Calculated properties

HfCoPd2 [P4/mmm] | DFT (r2SCAN) | formation energy: -0.5 eV/atom
Pt7InGe2 [I4/mmm] | DFT (r2SCAN) | formation energy: -0.4 eV/atom
Ho2UN4 [Pbam] | DFT (r2SCAN) | formation energy: -1.9 eV/atom
Ra2U2O7 [Imma] | r2SCAN+U | formation energy: -3.5 eV/atom
La3Cu2Ag2 [C2/m] | DFT (r2SCAN) | formation energy: -0.2 eV/atom
AcCoSbO6 [C2] | r2SCAN+U | formation energy: -2.1 eV/atom
Li4V(BO3)2 [Pnnm] | r2SCAN+U | formation energy: -2.5 eV/atom
La2Rh3Si [R-3m] | DFT (r2SCAN) | formation energy: -0.9 eV/atom
Zr2W3Si4 [Pnma] | DFT (r2SCAN) | formation energy: -0.6 eV/atom
Ba4ScIr3O12 [R-3m] | DFT (r2SCAN) | formation energy: -2.2 eV/atom
Rb2USnSe4 [P2/m] | r2SCAN+rVV10 | formation energy: -1.3 eV/atom
CdAl3(BO3)4 [R32] | DFT (r2SCAN) | formation energy: -2.7 eV/atom
WPt8 [I4/mmm] | DFT (r2SCAN) | formation energy: -0.2 eV/atom
Ba2AlCr2F11 [P3_2] | r2SCAN+U | formation energy: -3.6 eV/atom
Ta4Pd3Te16 [C2/m] | r2SCAN+rVV10 | formation energy: -0.4 eV/atom
PbU4O12 [C2/m] | r2SCAN+U | formation energy: -3.1 eV/atom